First-principles data

Task: estimate the r²SCAN+rVV10 result for Cl₆KLaMg (P3).
Answer: formation energy per atom -2.48 eV per atom

Q: What does r²SCAN+rVV10 give for BKSe₂ (Fddd)?
A: The total (electronic + ionic) dielectric constant is 8.7.

Q: What does optB86b-vdW give for Bi₂Po₂Te (R3̄m)?
A: The net magnetization is 0.00 μ_B/atom.

Q: What does r²SCAN, of the electrons alone, at long wavelengths give for AcCuSe₃Sn (Cmcm)?
A: The birefringence is 0.259 and the refr. index is 3.206.